Simulation summary

Calculations on InGa3Sb4 [Amm2] with r²SCAN yield a density ρ of 5.532 g cm⁻³, an avg. NN distance rNN of 2.679 Å, a lattice parameter a of 4.413 Å, a b lattice parameter of 8.835 Å, a c-axis lattice parameter of 12.49 Å and an average Sb-site bond length (4 nearest neighbors) of 2.705 Å.